r2SCAN predicts that Sn₃TlSrCs₃ (Cc, no. 9) has a net moment of 0.00 μB per atom.

r2SCAN gives BeFe₂V (Fm3̄m, no. 225) a net moment of 0.24 μB per atom.